At the PET-OMAD-S (machine-learned potential) level, In₂B₂AsSb₃ (space group Pmm2) shows a Debye temperature from elastic constants of 245.1 K.
At the GGA-PBEsol level, Ag₂RbPS₄ (space group I4̄2m) shows a Debye temperature from elastic constants of 217.7 K.
According to GGA-PBEsol, TaRhNiCu (space group I4̄m2) has a Debye temperature from elastic constants of 376.3 K.
At the GGA-PBEsol level, VZrCN (space group R3m) shows a Debye temperature from elastic constants of 787.1 K.
According to r²SCAN, Ta₂CrMn₂Co (space group C2/m) has a Debye temperature from elastic constants of 414.5 K.
According to GGA-PBEsol, FeGaPb (space group F4̄3m) (remark: not the ground state) has a Debye temperature from elastic constants of 210.3 K.
At the MACE-MPA-0 (machine-learned potential) level, ordered Cs₀.₅Rb₀.₅In₀.₅Ga₀.₅O₂ (space group I4̄) shows a Debye temperature from elastic constants of 230.9 K.
At the r²SCAN level, NiAgSn₈ (space group C222) shows a Debye temperature from elastic constants of 202.6 K.
According to GGA-PBEsol, Zr2S (space group P-3m1) has a Debye temperature from elastic constants of 341.4 K.
According to GGA-PBEsol, Na2AgPO4 (space group I-42m) has a Debye temperature from elastic constants of 332.9 K.
According to MACE-MPA-0 (machine-learned potential), MgNb2O6 (space group C2/m) has a Debye temperature from elastic constants of 446.8 K.
According to GGA-PBEsol, Ti₃NbAl₄ (space group C2/m) has a Debye temperature from elastic constants of 531.4 K.
According to GGA-PBEsol, CaPtCu2 (space group R3m) has a Debye temperature from elastic constants of 246.2 K.
According to GGA-PBEsol, ordered Pt₅Sn₀.₅Ge₀.₅ (space group P1̄) has a Debye temperature from elastic constants of 189.5 K.
At the r²SCAN level, Cs₂SnHgCl₆ (space group R3̄) shows a Debye temperature from elastic constants of 155.9 K.
At the GGA-PBEsol level, SnSi₃CGe₃ (space group P3m1) shows a Debye temperature from elastic constants of 433.2 K.